{"compound": "β-cobalt monoaluminide", "method": "GGA-PBE", "density of electronic states g(E) within roughly 0.2 eV on either side of the Fermi level [states/eV per atom]": 0.434, "Fermi-surface average of vF [10⁵ m/s]": 3.111}
{"compound": "InBSb2", "space_group": "No. 156", "system": "at 1.5 gigapascals", "method": "r2SCAN+SOC", "density of electronic states g(E) within roughly 0.2 eV on either side of the Fermi level [states/eV per atom]": 0.200, "Fermi-surface average of vF [10⁵ m/s]": 4.491}
{"compound": "NbRuCo2", "space_group": "No. 123", "method": "r²SCAN", "density of electronic states g(E) within roughly 0.2 eV on either side of the Fermi level [states/eV per atom]": 0.891, "Fermi-surface average of vF [10⁵ m/s]": 3.586}
{"compound": "nickeline (NiAs)", "space_group": "P63/mmc", "method": "GGA-PBEsol", "density of electronic states g(E) within roughly 0.2 eV on either side of the Fermi level [states/eV per atom]": 0.562, "melting temperature Tm [K]": 1156, "expt.": "melting point = 967 °C (hexagonal)"}
{"compound": "NbWCN", "space_group": "No. 25", "method": "GGA-PBEsol", "density of electronic states g(E) within roughly 0.2 eV on either side of the Fermi level [states/eV per atom]": 0.126}
{"compound": "antiperovskite Gd3AlC", "system": "+1% equibiaxial strain in (001)", "method": "r²SCAN", "density of electronic states g(E) within roughly 0.2 eV on either side of the Fermi level [states/eV per atom]": 0.399, "spin polarization ratio near the Fermi energy [%]": -20.07, "maximum site-projected spin moment [μ_B]": 6.830}
{"compound": "La2ZnGe3Si3", "space_group": "No. 38", "method": "revPBE", "density of electronic states g(E) within roughly 0.2 eV on either side of the Fermi level [states/eV per atom]": 0.317}
{"compound": "TaVS5", "space_group": "Pm", "system": "at 0.5 GPa", "method": "SCAN", "density of electronic states g(E) within roughly 0.2 eV on either side of the Fermi level [states/eV per atom]": 0.430}
{"compound": "HfTiSe4", "space_group": "No. 164", "method": "r²SCAN", "density of electronic states g(E) within roughly 0.2 eV on either side of the Fermi level [states/eV per atom]": 0.111}
{"compound": "MnFeNi6", "space_group": "No. 225", "system": "-2.25% biaxial strain in (001), no Poisson relaxation", "method": "GGA-PBEsol", "density of electronic states g(E) within roughly 0.2 eV on either side of the Fermi level [states/eV per atom]": 0.823, "spin polarization ratio near the Fermi energy [%]": -23.63, "maximum site-projected spin moment [μ_B]": 3.045, "strain energy Es [meV per atom]": 17.59, "avg. in-plane stress (+ = tension) [GPa]": -11.98}
{"compound": "TiTaSi2", "space_group": "No. 25", "method": "GGA-PBE", "density of electronic states g(E) within roughly 0.2 eV on either side of the Fermi level [states/eV per atom]": 0.566}
{"compound": "Au3Zn", "space_group": "No. 221", "method": "revPBE", "density of electronic states g(E) within roughly 0.2 eV on either side of the Fermi level [states/eV per atom]": 0.315, "Fermi-surface average of vF [10⁵ m/s]": 9.909}
{"compound": "PbGeSe4", "space_group": "No. 65", "method": "r²SCAN", "density of electronic states g(E) within roughly 0.2 eV on either side of the Fermi level [states/eV per atom]": 0.753}
{"compound": "TiTa2Nb2N5", "space_group": "No. 166", "method": "vdW-DF-cx", "density of electronic states g(E) within roughly 0.2 eV on either side of the Fermi level [states/eV per atom]": 0.456}
{"compound": "CaZn5", "space_group": "No. 191", "method": "PW91", "density of electronic states g(E) within roughly 0.2 eV on either side of the Fermi level [states/eV per atom]": 0.335}
{"compound": "MnAu", "space_group": "Pm-3m", "method": "GGA-PBE", "remark": "not the ground state", "density of electronic states g(E) within roughly 0.2 eV on either side of the Fermi level [states/eV per atom]": 0.636, "Fermi-surface average of vF [10⁵ m/s]": 5.959, "spin polarization ratio near the Fermi energy [%]": -51.09, "maximum site-projected spin moment [μ_B]": 3.728, "expt.": "MnAu (phase not stated): ordered moment = 4.6 μB (for Mn, neutron diffraction)"}
{"compound": "Cu3In", "space_group": "No. 164", "method": "GGA-PBEsol", "remark": "doubtful", "density of electronic states g(E) within roughly 0.2 eV on either side of the Fermi level [states/eV per atom]": 0.304}
{"compound": "Ti2Nb3CN4", "space_group": "No. 71", "method": "GGA-PBEsol", "density of electronic states g(E) within roughly 0.2 eV on either side of the Fermi level [states/eV per atom]": 0.422}
{"compound": "Mn3Co3Pt2", "space_group": "No. 99", "system": "-1.2% uniaxial strain parallel to [110]", "method": "r²SCAN", "remark": "not the ground state", "density of electronic states g(E) within roughly 0.2 eV on either side of the Fermi level [states/eV per atom]": 0.542, "spin polarization ratio near the Fermi energy [%]": -36.28, "maximum site-projected spin moment [μ_B]": 3.833}
{"compound": "GeSSe", "space_group": "P3m1", "method": "LDA", "density of electronic states g(E) within roughly 0.2 eV on either side of the Fermi level [states/eV per atom]": 0.228, "Hill shear modulus [GPa]": 21.80, "Hill Young's modulus EH [GPa]": 56.24, "elastic modulus C11 [GPa]": 123.4, "elastic modulus C12 [GPa]": 55.13, "elastic modulus C13 [GPa]": 24.79}
{"compound": "Ni", "space_group": "Fm-3m", "method": "LAK", "density of electronic states g(E) within roughly 0.2 eV on either side of the Fermi level [states/eV per atom]": 1.128, "Fermi-surface average of vF [10⁵ m/s]": 3.716, "spin polarization ratio near the Fermi energy [%]": -77.67, "maximum site-projected spin moment [μ_B]": 0.831, "expt.": "ordered moment = 0.6 μB (fcc, for Ni, 0 K, neutron diffraction)"}
{"compound": "Ba2NbZrO6", "space_group": "No. 123", "method": "GGA-PBEsol", "density of electronic states g(E) within roughly 0.2 eV on either side of the Fermi level [states/eV per atom]": 0.217}
{"compound": "Fe4Co3Ni", "space_group": "No. 65", "system": "-1.5% equibiaxial strain in (001)", "method": "WC", "density of electronic states g(E) within roughly 0.2 eV on either side of the Fermi level [states/eV per atom]": 1.026, "spin polarization ratio near the Fermi energy [%]": -71.64, "maximum site-projected spin moment [μ_B]": 2.668}
{"compound": "Ge2Si3C3Sn2", "space_group": "No. 160", "method": "GGA-PBEsol", "density of electronic states g(E) within roughly 0.2 eV on either side of the Fermi level [states/eV per atom]": 0.168}